At the r2SCAN meta-GGA level, rock salt ZnS (-2.4% biaxial strain in the (001) plane) shows a density of states within about 0.2 eV of the Fermi energy of 0.085 states/eV per atom, a strain-induced change in total energy of 10.65 meV/atom and a mean in-plane stress σ∥ (positive = tensile) of -4.656 GPa.

At the AM05 level, CaLaFe₄Pb₄ [P4/mmm, no. 123] shows a density of states within about 0.2 eV of the Fermi energy of 0.807 states/eV per atom, a spin polarization near EF of -28.31 % and a largest local spin magnetic moment μ_spin of 2.730 Bohr magnetons.

At the HSE06 hybrid DFT level, Pt3TeSe3S2 [Cm] shows a density of states within about 0.2 eV of the Fermi energy of 0.090 states/eV per atom.

According to LDA+SOC, NiAs-type NbS has a density of states within about 0.2 eV of the Fermi energy of 0.659 states/eV per atom.

At the HSE06 hybrid DFT level, Sc₅RhZn₄ [P4/mmm, no. 123] shows a density of states within about 0.2 eV of the Fermi energy of 0.454 states/eV per atom.

According to DFT (PBEsol), LaPt₂Al₂ [P4/nmm, no. 129] has a density of states within about 0.2 eV of the Fermi energy of 0.778 states/eV per atom.

At the r2SCAN meta-GGA level, MgTiZn [P4/nmm, no. 129] shows a density of states within about 0.2 eV of the Fermi energy of 0.610 states/eV per atom.

At the DFT (PBEsol) level, RuNi₅ [Amm2, no. 38] (+1.2% biaxial strain in the (010) plane) shows a density of states within about 0.2 eV of the Fermi energy of 1.761 states/eV per atom, a spin polarization near EF of -46.93 %, a largest local spin magnetic moment μ_spin of 0.763 Bohr magnetons, a strain-induced change in total energy of 3.730 meV/atom and a mean in-plane stress σ∥ (positive = tensile) of 4.540 GPa.

At the r2SCAN meta-GGA level, Zr2NiSbP [P63/mmc] shows a density of states within about 0.2 eV of the Fermi energy of 0.593 states/eV per atom.

At the HSE06 hybrid DFT level, Y₂ZrO₃ [P3̄m1, no. 164] shows a density of states within about 0.2 eV of the Fermi energy of 0.286 states/eV per atom.

According to LAK, Ti₃Co₃GeSi₂ [P6̄, no. 174] has a density of states within about 0.2 eV of the Fermi energy of 0.641 states/eV per atom.

At the DFT (PBEsol) level, YPt₂Sn [P6₃/mmc, no. 194] (-1.5% uniaxial strain along [1-100]) shows a density of states within about 0.2 eV of the Fermi energy of 0.440 states/eV per atom, a strain-induced change in total energy of 2.101 meV/atom and a tension-positive uniaxial stress of -2.319 GPa.

According to DFT (PBEsol), Hf₂CrMn [Fm3̄m, no. 225] (-1% uniaxial strain along [111]) has a density of states within about 0.2 eV of the Fermi energy of 1.123 states/eV per atom, an average Fermi velocity of 3.400 10⁵ m/s, a spin polarization near EF of -68.56 %, a largest local spin magnetic moment μ_spin of 1.697 Bohr magnetons, a strain-induced change in total energy of 0.843 meV/atom and a tension-positive uniaxial stress of -1.591 GPa.

According to r2SCAN meta-GGA, Mo₃B₄ [Immm, no. 71] (on the lattice of Cr3B4) has a density of states within about 0.2 eV of the Fermi energy of 0.321 states/eV per atom.

According to r2SCAN meta-GGA, Co₂NiCu [P2₁/m, no. 11] (+3% uniaxial strain along [100], other dimensions held) has a density of states within about 0.2 eV of the Fermi energy of 0.910 states/eV per atom, a spin polarization near EF of -67.09 %, a largest local spin magnetic moment μ_spin of 2.006 Bohr magnetons, a strain-induced change in total energy of 9.453 meV/atom and a tension-positive uniaxial stress of 8.633 GPa.

At the WC level, Mo₃P₂ [P4/mbm, no. 127] shows a density of states within about 0.2 eV of the Fermi energy of 0.779 states/eV per atom.